tetragonal Sn₂PdRhBa [I4̄m2, tetragonal]; r²SCAN; interband ε2 (3 eV): 7.7; interband ε2 (5 eV): 6.2